{"formula": "film of BeO(10-10) on YAlO3(110)", "xc": "r²SCAN+rVV10", "W_sep [J/m^2]": 1.90, "shortest interatomic distance across the interface [Å]": 1.63, "interface dipole Δ [eV]": 1.90}
{"formula": "film of Pd5B2(201) on BaAl2O4(0001)", "xc": "r²SCAN+rVV10", "remark": "this method failed a lab check: work of separation", "W_sep [J/m^2]": 1.28}
{"formula": "film of Hf(10-11) on ferroelectric orthorhombic HfO2(110)", "xc": "r²SCAN+rVV10", "remark": "this method failed a lab check: work of separation", "W_sep [J/m^2]": 2.43}
{"formula": "film of SrSi6N8(010) on HfO2(010) (Pbca)", "xc": "r²SCAN+rVV10", "W_sep [J/m^2]": 2.07, "shortest interatomic distance across the interface [Å]": 1.65, "interface dipole Δ [eV]": 0.63}
{"formula": "film of cubic ZrO2(110) on K2O(110)", "xc": "r²SCAN+rVV10", "W_sep [J/m^2]": 2.17, "shortest interatomic distance across the interface [Å]": 1.96, "interface dipole Δ [eV]": 2.38}
{"formula": "film of MgGeAs2(110) on CdGeAs2(110), coincidence cell 3", "xc": "r²SCAN+rVV10", "W_sep [J/m^2]": 1.02, "shortest interatomic distance across the interface [Å]": 2.41, "interface dipole Δ [eV]": 0.02}
{"formula": "film of NbGe2(0001) on Cr3Si(110)", "xc": "r²SCAN+rVV10", "W_sep [J/m^2]": 4.40, "shortest interatomic distance across the interface [Å]": 2.30, "contact potential difference (CPD) [eV]": 0.23}
{"formula": "film of cubic GaN(110) on BaHI(001)", "xc": "r²SCAN+rVV10", "W_sep [J/m^2]": 0.62, "shortest interatomic distance across the interface [Å]": 2.78, "interface dipole Δ [eV]": 0.48}